First-principles data

At the HSE06 on r²SCAN geometries level, an O atom (bonded to 2 Ga and 1 Zn; 3.80 Å from the defect) at an O vacancy (charge +2; the missing O was bonded to 2 In, 1 Ga and 1 Zn; nearest metals Ga at 2.0 Å, In at 2.1 Å, Zn at 2.2 Å, In at 2.2 Å and In at 3.4 Å) in amorphous indium gallium zinc oxide with an atomic ratio of In:Ga:Zn = 3:2:1 (remark: such values missed their lab check; a learned potential made the glass) shows a quadrupole coupling C_Q of ¹⁷O of 5.46 MHz. According to r²SCAN+rVV10, the reaction Si-Si + NH3 → Si-NH2 + H-Si of one molecule with one Si-Si bond in silicon-rich hydrogenated amorphous silicon nitride (SiN:H) with 13% H (modelled as Si52N56H16) (at one 2.6 Å bond picked for a low transition state, with the attacked Si bonded to 2 N and 2 Si, and the leaving Si to 1 N and 3 Si at angles of 109°, 112° and 126° to the bond) (remark: not checked against measurements; the glass is a bond-switching model) has an energy of the molecule beside the bond before it reacts (relative to the free gas and the empty glass) of -0.60 eV. At the r²SCAN level, Al on Zr's site next to interstitial H in HfZrO4 (space group Pc) (net spin 1 μB at charge -1 and 0 μB at charge -2, in a metastable form at charge -1) (remark: one charge is never the lowest (negative U); such barriers missed their lab check, and real ones can be far lower) shows a Marcus capture barrier (electron capture at charge -1) of 0.07 eV. At the r²SCAN+rVV10//rev-vdW-DF2 level, the N₂H₄* → 2 NH₂* step on the Ir(211) surface at an EtCp precoverage of 1.6 per nm² (slab area 1.82 × 10⁻¹⁴ cm² per cell) (remark: not checked against measurements) shows a reaction energy (each species adsorbed separately) of -2.62 eV. At the ωB97M-V/SMD//B3LYP-D4 level, the second intermediate in the aqueous cleavage of the B-N bond of B(NH2)2-NHB(NH2)2 (a cluster model of boron nitride) by OH⁻ (3 further explicit waters, etchant at 1 mol/L, associative path; at this point: adduct) shows a B-N Wiberg bond order (bond to the leaving group) of 0.57, an intrinsic atomic orbital charge on the central B of 0.77 e, an intrinsic atomic orbital charge on the leaving N of -0.72 e and a B-O Wiberg bond order (new bond) of 0.82. At the binary-encounter-Bethe (BEB) theory on G0W0 levels//ωB97X-D3(BJ) level, gaseous SiCl4 (name: silicon tetrachloride) (remark: not checked against measurements) shows a total electron-impact ionization cross section at 200 eV of 11.4 Å², a total electron-impact ionization cross section at 500 eV of 6.52 Å² and a total electron-impact ionization cross section at 1000 eV of 3.90 Å². At the r²SCAN level, an extra O atom in amorphous Ru50Zr50 (in one cell, at the highest saddle of the easiest endless path, with nearby atoms Zr 2.07, Zr 2.10, Ru 2.11, Ru 2.13 Å away) (remark: a learned potential made the glass) shows a Bader charge of O of -1.26 e, a rough partial volume of O of 8.2 Å³ and a largest displacement of a host atom (one of Ru) of 0.28 Å. At the r²SCAN molecular dynamics level, one impact of a neutral 25 eV Kr atom on slab of Si₀.₅Ge₀.₅(100)-(2×1) with one Cl at each end of every surface dimer (incident along the surface normal, aim point 0.1 Å from the topmost Si, trajectory 0.64 Å from Cl (1.9 Å above the top) and 0.10 Å from a top Si, T = 0 K, depth measured down from the topmost host atom (negative above)) (remark: one trajectory, not a mean) shows a distance from the projectile to its nearest atom (at 1.3 fs) of 3.81 Å, a distance from the projectile to its nearest atom (at 9.8 fs) of 3.17 Å, a distance from the projectile to its nearest atom (at 18.5 fs) of 2.55 Å, a distance from the projectile to its nearest atom (at 27.5 fs) of 2.03 Å, a distance from the projectile to its nearest atom (at 33.7 fs) of 1.90 Å and a distance from the projectile to its nearest atom (at 40.4 fs) of 2.06 Å. At the RPBE on rescaled r²SCAN geometries level, a substrate-free layer, 1.12 nm thick, parallel to the (101) plane of tetragonal Al₂Cu (space group I4/mcm, #140) (atomic layers: 18, termination: Al on Cu (both surfaces), as-cut outer layer spacing: 0.34 Å, adsorbate: F (ordered, top surface), coverage: 4.3 atoms/nm², temperature: 300 K, current direction: [11̄1̄]) (remark: not checked against measurements) shows a ballistic conductance per width (Fermi level shifted by -0.2 eV) of 7.99 G₀/nm, a ballistic conductance per width (Fermi level shifted by -0.1 eV) of 7.31 G₀/nm, a ballistic conductance per width (Fermi level shifted by +0.1 eV) of 6.62 G₀/nm and a ballistic conductance per width (Fermi level shifted by +0.2 eV) of 6.82 G₀/nm. According to ωB97X-D3(BJ), the transition state of the gas-phase protolysis Co(EtCp)2 + HI → Co(EtCp)I + EtCpH (doublet path, step 1 of 2; EtCpH: 1-ethylcyclopentadiene) has a H-C distance (bond that the reaction forms) of 1.40 Å and a H-C Mayer bond order (bond that the reaction forms) of 0.40. At the r²SCAN with a full core hole level, an O atom (of a hydroxyl; neighbours Ga at 1.87 Å (which has 4 O), Ga at 2.15 Å (5 O), In at 2.34 Å (6 O); H at 0.995 Å; 1.0 Å from the defect) at interstitial H (charge +1; as a hydroxyl; nearest metals Ga at 2.2 Å, Zn at 2.4 Å, Ga at 2.7 Å, In at 2.8 Å and In at 2.9 Å) in amorphous indium gallium zinc oxide with an atomic ratio of In:Ga:Zn = 1:4:1 (remark: such values missed their lab check; a learned potential made the glass) shows a shift of the onset of the O K-edge absorption (relative to the same atom without the defect) of 1.90 eV and a shift of the centroid of the O K-edge absorption (relative to the same atom without the defect) of 0.97 eV. According to rev-vdW-DF2, SiH2Cl2 adsorbed on Si-terminated Mo3Si(110) precovered with 8.9 Cl per nm² (1.35 nm² cell) (remark: it may split as it lands) has a Cl-Si bond length within the adsorbate of 2.06 Å and a Si-H bond length within the adsorbate of 1.48 Å.